Simulation summary

Within r²SCAN+rVV10, the (102) facet of Y3SiN2 in Pmmn, #59 is found to have a surface energy of 1.4 J/m2. Within r²SCAN, the (010) facet of Ti5Ge4 in Pnma, #62 is found to have a surface energy of 1.6 J/m2. The (11-3) surface of Pb2Te3 in C2/c was studied in r²SCAN+rVV10, where its surface energy equals 0.4 J/m2. The (100) facet of Ga7BiSe20 in Cm, #8 was studied in r²SCAN+rVV10, where its surface energy equals 0.2 J/m2. Within r²SCAN, the (010) facet of Sn2Nb in Fddd, #70 is found to have a surface energy of 1.2 J/m2. Within r²SCAN, the (100) facet of Pt3NbTa2 in Pmma, #51 is found to have a surface energy of 2.3 J/m2. The (010) facet of MgCs2Te2 in Ibam, #72 was studied in r²SCAN+rVV10, where its surface energy equals 0.2 J/m2. The (110) facet of Cu3Au-type InPt3 was studied in r²SCAN, where its surface energy equals 1.6 J/m2.